DFT results

compound, space group, functional, configurational energy relative to the ordered P21/m structure containing 40% unlike pairs [meV atom⁻¹]
monoclinic HfSnO4, "Pm, monoclinic", DFT-LDA, 5.862